{"formula": "(110) Sc5As4S surface", "sg": "No. 87", "case": "12.0 Å film", "xc": "DFT (LDA)", "average DOS within approximately ±0.2 eV of the Fermi level [states/eV per atom]": 0.230}
{"formula": "(010) CuAuBa2 surface", "sg": "No. 38", "case": "9.1 Å film", "xc": "hybrid DFT (HSE06)", "remark": "doubtful", "average DOS within approximately ±0.2 eV of the Fermi level [states/eV per atom]": 0.706}
{"formula": "(100) Cu2Ag3Co surface", "sg": "No. 12", "case": "4.1 Å film", "xc": "PBEsol+SOC", "average DOS within approximately ±0.2 eV of the Fermi level [states/eV per atom]": 0.818, "highest spin magnetic moment among all atomic sites [Bohr magnetons]": 1.682, "largest absolute orbital contribution to an atom's magnetic moment [Bohr magnetons]": 0.157}
{"formula": "FePt5", "sg": "P4/mmm", "xc": "DFT (r2SCAN)", "average DOS within approximately ±0.2 eV of the Fermi level [states/eV per atom]": 1.183, "spin polarization P close to the Fermi level [%]": -11.31, "highest spin magnetic moment among all atomic sites [Bohr magnetons]": 3.275}
{"formula": "ZrHfSbAs", "sg": "No. 164", "xc": "vdW-DF3-opt1", "average DOS within approximately ±0.2 eV of the Fermi level [states/eV per atom]": 0.272}
{"formula": "copper(I) telluride", "sg": "No. 63", "case": "2D sheet, 2 layers", "xc": "r²SCAN+D3(BJ)", "remark": "doubtful: the k-mesh, or the interpolation on it, may be too coarse", "average DOS within approximately ±0.2 eV of the Fermi level [states/eV per atom]": 0.566}
{"formula": "Rh6Ca2B", "sg": "No. 225", "xc": "r²SCAN+rVV10", "average DOS within approximately ±0.2 eV of the Fermi level [states/eV per atom]": 0.643}
{"formula": "Ta2ReS5Se", "sg": "Cm", "case": "sheet, 2 layers", "xc": "DFT (LDA)", "average DOS within approximately ±0.2 eV of the Fermi level [states/eV per atom]": 0.403}
{"formula": "TiTaIn2", "sg": "P4/mmm", "case": "(110) surface, 6.2 Å film", "xc": "r²SCAN-L", "average DOS within approximately ±0.2 eV of the Fermi level [states/eV per atom]": 1.001}
{"formula": "PtCoZr4", "sg": "No. 97", "xc": "DFT-PBEsol", "average DOS within approximately ±0.2 eV of the Fermi level [states/eV per atom]": 1.290, "modulus of rigidity (Hill average) [GPa]": 28.16, "polycrystalline Young's modulus (Hill) [GPa]": 79.24, "C11 [GPa]": 190.7, "C12 [GPa]": 151.1, "C13 [GPa]": 100.9}
{"formula": "Ta4In", "sg": "C2/m", "case": "(100) surface, 20.3 Å film", "xc": "DFT (r2SCAN)", "average DOS within approximately ±0.2 eV of the Fermi level [states/eV per atom]": 0.971}
{"formula": "(10-10) Au4Y2Mg3 surface", "sg": "No. 164", "case": "8.2 Å film", "xc": "hybrid DFT (HSE06)", "remark": "doubtful", "average DOS within approximately ±0.2 eV of the Fermi level [states/eV per atom]": 0.478}
{"formula": "(100) Au5MgSr surface", "sg": "No. 119", "case": "3.6 Å film", "xc": "mBEEF", "remark": "doubtful", "average DOS within approximately ±0.2 eV of the Fermi level [states/eV per atom]": 0.370}
{"formula": "(001) Rh2Ta surface", "sg": "No. 141", "case": "12.0 Å film", "xc": "r²SCAN+SOC", "average DOS within approximately ±0.2 eV of the Fermi level [states/eV per atom]": 0.527}
{"formula": "(11-20) Ga2Fe3 surface", "sg": "No. 166", "case": "4.0 Å film", "xc": "vdW-DF-cx", "average DOS within approximately ±0.2 eV of the Fermi level [states/eV per atom]": 0.890, "spin polarization P close to the Fermi level [%]": -44.05, "highest spin magnetic moment among all atomic sites [Bohr magnetons]": 2.554}
{"formula": "L12 PdCo3", "xc": "AM05", "average DOS within approximately ±0.2 eV of the Fermi level [states/eV per atom]": 1.174, "Fermi-surface average of vF [10⁵ m/s]": 2.851, "spin polarization P close to the Fermi level [%]": -75.87, "highest spin magnetic moment among all atomic sites [Bohr magnetons]": 1.751}
{"formula": "La2Zn6Ge3", "sg": "P-62m", "case": "(10-10) surface, 6.6 Å film", "xc": "hybrid DFT (HSE06)", "remark": "doubtful", "average DOS within approximately ±0.2 eV of the Fermi level [states/eV per atom]": 0.329}
{"formula": "ZrMo4", "case": "(100) film, about 7 Å thick ({210} on the underlying cubic axes), with Cr for the outermost Mo", "xc": "DFT (r2SCAN)", "remark": "doubtful", "average DOS within approximately ±0.2 eV of the Fermi level [states/eV per atom]": 0.994}
{"formula": "AgLaMgCa", "sg": "No. 99", "xc": "r²SCAN+SOC", "average DOS within approximately ±0.2 eV of the Fermi level [states/eV per atom]": 0.780, "Fermi-surface average of vF [10⁵ m/s]": 3.491}
{"formula": "(100) AlNiNO surface", "sg": "No. 129", "case": "7.1 Å film", "xc": "DFT (LDA)", "average DOS within approximately ±0.2 eV of the Fermi level [states/eV per atom]": 0.513}
{"formula": "AgSc4Mg", "case": "(101) thin film, about 13 Å thick, with Y for the outermost Sc", "xc": "DFT-PBEsol", "average DOS within approximately ±0.2 eV of the Fermi level [states/eV per atom]": 1.633}
{"formula": "Al5Ni2RuTi2", "sg": "No. 123", "xc": "hybrid DFT (HSE06)", "average DOS within approximately ±0.2 eV of the Fermi level [states/eV per atom]": 0.401}
{"formula": "(100) Ta2HfGe2 surface", "sg": "No. 127", "case": "13.9 Å film", "xc": "optB88-vdW", "average DOS within approximately ±0.2 eV of the Fermi level [states/eV per atom]": 0.580}
{"formula": "(110) NiPd2Te4 surface", "sg": "No. 12", "case": "7.6 Å film", "xc": "DFT-PBEsol", "average DOS within approximately ±0.2 eV of the Fermi level [states/eV per atom]": 0.464}